ωB97M-V//r2SCAN+rVV10 with a CCSD(T) cluster correction predicts that the reaction Si2H6(g) + H* → SiH3* + SiH4(g) (exchange with a surface group; the molecule's Si atom gives one of its own H atoms to the leaving group, and takes the surface's) at a surface Si atom on H-covered Si(001)-2×1, strained by −1.5% in its plane (2.29 nm² simulation cell) (remark: not checked against measurements) has a binding energy before reaction (negative if bound) of -0.47 eV, a reaction energy ΔE, separated reactants → separated products of -0.34 eV, a reaction energy ΔE, separated reactants → adsorbed products (before desorption) of -0.53 eV and an energy required to desorb the gaseous product of 0.19 eV.